Calculated properties

Task: estimate the r²SCAN result for ordered Se-for-Ge substitution (1 per 16 Ge sites) in germanium (Fd-3m) (F-43m Ge15Se simulation cell, zero net charge) (remark: good to about 1 Å³).
Answer: volume difference from the pure host crystal per selenium atom 12.2 Å3